Simulation summary

SiN2H2 (I-42d, no. 122) | r2SCAN meta-GGA | net moment: 0.00 μB per atom
AuCa2O2Cl (R-3m, no. 166) | DD-r2SCANH with spin-orbit coupling | calculated band gap: 4.64 eV
Hg2CuAsSe4 (Cmc2_1, no. 36) | r2SCAN+rVV10 | net moment: 0.00 μB per atom
elpasolite YNaRb2F6 | HSE06 hybrid DFT | energy of formation: -3.45 eV per atom
TlLiF4 (P3, no. 143) | r2SCAN meta-GGA | net moment: 0.00 μB per atom
MoScN2 (P6_3/mmc, no. 194) | r2SCAN meta-GGA | volume: 10.4 Å³ per atom
Y3In (Pm-3m) | r2SCAN meta-GGA | volume: 29.0 Å³ per atom
BeCs2SiO4 (C2, no. 5) | r2SCAN+rVV10 | shear modulus: 17 GPa | Young's modulus: 44 GPa
InAuLu (P-62m, no. 189) | r2SCAN meta-GGA | energy of formation: -0.80 eV per atom
Pt3MgLi2O8 (R-3m, no. 166) | HSE06 hybrid DFT | calculated least direct gap: 3.23 eV
AgK2P (Cmcm, no. 63) | HSEsol | calculated band gap: 1.75 eV
CdBa2As2 (I4/mmm, no. 139) | HSE06, on r2SCAN's cells | HSE06 gap's slope with pressure: -132.9 meV per GPa